compound; symmetry; case; theory; remark; result
CuGaO2; P6_3/mmc, #194; cell parameters taken from CuInO2; GGA-PBE; doubtful; near-Fermi-level density of states (DOS, window half-width ≈ 0.2 eV) 0.056 states/eV per atom
MnP-type NiSi; -; -3% equibiaxial strain in (010), other strain components zero; GGA-PBEsol; doubtful: the k-mesh, or the interpolation on it, may be too coarse; near-Fermi-level density of states (DOS, window half-width ≈ 0.2 eV) 0.226 states/eV per atom
2H-Ag; -; +0.75% biaxial strain parallel to (11-20); LDA; -; "near-Fermi-level density of states (DOS, window half-width ≈ 0.2 eV) 0.294 states/eV per atom; Fermi velocity averaged over the Fermi surface 13.01 10⁵ m/s"
Sn4C3Ge; P-4m2, #115; -; GGA-PBEsol; -; near-Fermi-level density of states (DOS, window half-width ≈ 0.2 eV) 0.178 states/eV per atom
BaZrFe4P4; C2/m, #12; +0.8% biaxial strain parallel to (100); GGA-PBE; -; "near-Fermi-level density of states (DOS, window half-width ≈ 0.2 eV) 0.626 states/eV per atom; strain energy E_s 1.537 meV atom⁻¹; mean in-plane normal stress in the tension-positive convention 2.055 GPa"
TiWRu2N2; P4mm, #99; -; GGA-PBEsol; -; near-Fermi-level density of states (DOS, window half-width ≈ 0.2 eV) 0.697 states/eV per atom
ordered CoGe0.5Si0.5; P2_1/m, #11; -; GGA-PBE; -; "near-Fermi-level density of states (DOS, window half-width ≈ 0.2 eV) 0.572 states/eV per atom; spin polarization near the Fermi level -13.33 %; maximum local spin moment 0.351 Bohr magnetons"
Co3Pd; C2/m; on the lattice of Co3Cu; BLYP; -; "near-Fermi-level density of states (DOS, window half-width ≈ 0.2 eV) 1.004 states/eV per atom; Fermi velocity averaged over the Fermi surface 3.009 10⁵ m/s; spin polarization near the Fermi level -74.05 %; maximum local spin moment 1.710 Bohr magnetons"
hexagonal close-packed Lu; -; -2.25% [0001] uniaxial strain; GGA-PBE; -; "near-Fermi-level density of states (DOS, window half-width ≈ 0.2 eV) 1.640 states/eV per atom; Fermi velocity averaged over the Fermi surface 3.140 10⁵ m/s; applied uniaxial stress (σ > 0 for tension) -2.059 GPa"
hexagonal MoP; -; -2% biaxial strain parallel to (0001); GGA-PBE; -; "near-Fermi-level density of states (DOS, window half-width ≈ 0.2 eV) 0.377 states/eV per atom; Fermi velocity averaged over the Fermi surface 6.384 10⁵ m/s; strain energy E_s 14.03 meV atom⁻¹; mean in-plane normal stress in the tension-positive convention -7.724 GPa"
HfZr2TiSi4; Pmm2; at 12 GPa; GGA-PBE; -; near-Fermi-level density of states (DOS, window half-width ≈ 0.2 eV) 0.452 states/eV per atom
Ti; Fm-3m; -; GGA-PBE; -; "near-Fermi-level density of states (DOS, window half-width ≈ 0.2 eV) 1.641 states/eV per atom; Fermi velocity averaged over the Fermi surface 3.558 10⁵ m/s"
LaLu3S4; Pm-3m, #221; -; LDA; doubtful; near-Fermi-level density of states (DOS, window half-width ≈ 0.2 eV) 0.460 states/eV per atom
RuIr; P-3m1, #164; -; GGA-PBE; -; "near-Fermi-level density of states (DOS, window half-width ≈ 0.2 eV) 0.913 states/eV per atom; Fermi velocity averaged over the Fermi surface 5.020 10⁵ m/s; Drude plasma energy ħω_p averaged over directions 7.744 eV; basal-plane Drude plasma energy ħω_p 8.148 eV; Drude plasma energy ħω_p along the c axis 6.866 eV; ρ_0λ averaged over transport directions 5.260 10⁻¹⁶ Ω m²"
NbW2Mo3; C2/m, #12; -; r²SCAN; -; near-Fermi-level density of states (DOS, window half-width ≈ 0.2 eV) 0.433 states/eV per atom
ordered Nb0.5Ta0.5C; R-3m, #166; -; GGA-PBEsol; -; near-Fermi-level density of states (DOS, window half-width ≈ 0.2 eV) 0.359 states/eV per atom
AuCu2Sn; Amm2, #38; +1% equibiaxial strain in (001), other strain components zero; GGA-PBE; -; "near-Fermi-level density of states (DOS, window half-width ≈ 0.2 eV) 0.296 states/eV per atom; strain energy E_s 1.709 meV atom⁻¹; mean in-plane normal stress in the tension-positive convention 1.987 GPa"
CoNiO2; R-3m; +1.5% uniaxial strain along [0001], other dimensions held; GGA-PBEsol; -; "near-Fermi-level density of states (DOS, window half-width ≈ 0.2 eV) 0.585 states/eV per atom; Fermi velocity averaged over the Fermi surface 1.492 10⁵ m/s; spin polarization near the Fermi level -98.68 %; maximum local spin moment 2.312 Bohr magnetons; strain energy E_s 1.805 meV atom⁻¹; applied uniaxial stress (σ > 0 for tension) 4.982 GPa"
NbWSe4; P-6m2, #187; -4.5% [1-100] uniaxial strain; rVV10; -; "near-Fermi-level density of states (DOS, window half-width ≈ 0.2 eV) 0.499 states/eV per atom; strain energy E_s 20.14 meV atom⁻¹; applied uniaxial stress (σ > 0 for tension) -6.440 GPa"
ordered Ta0.5Nb0.5S4; P422, #89; -; GGA-PBEsol; -; "near-Fermi-level density of states (DOS, window half-width ≈ 0.2 eV) 0.237 states/eV per atom; G_Hill 54.05 GPa; VRH-averaged elastic modulus E 130.3 GPa; C11 169.5 GPa; C12 35.14 GPa; C13 18.41 GPa"
InBGe; P63/mmc; -; GGA-PBEsol; doubtful; near-Fermi-level density of states (DOS, window half-width ≈ 0.2 eV) 0.194 states/eV per atom
Mn2Fe2PtNi5; P4mm; -1% uniaxial strain along [001]; r2SCAN+rVV10; -; "near-Fermi-level density of states (DOS, window half-width ≈ 0.2 eV) 0.729 states/eV per atom; spin polarization near the Fermi level -60.63 %; maximum local spin moment 3.662 Bohr magnetons"
ThSb2; P4/nmm, #129; -; r²SCAN; -; near-Fermi-level density of states (DOS, window half-width ≈ 0.2 eV) 0.372 states/eV per atom
Ba2FeNbO6; P4/mmm, #123; +2.4% [001] uniaxial strain; GGA-PBEsol; not the ground state; "near-Fermi-level density of states (DOS, window half-width ≈ 0.2 eV) 0.247 states/eV per atom; spin polarization near the Fermi level -46.74 %; maximum local spin moment 3.092 Bohr magnetons; strain energy E_s 2.897 meV atom⁻¹; applied uniaxial stress (σ > 0 for tension) 2.879 GPa"